GeS<sub>6</sub>SeSn<sub>3</sub>Te [Cm, no. 8] by DFT (LDA) (remark: doubtful: it includes the strain energy of another functional's geometry) -> mixing enthalpy with respect to R3m Sn<sub>4</sub>S<sub>6</sub>SeTe and R3m Ge<sub>4</sub>S<sub>6</sub>SeTe 8.827 meV per atom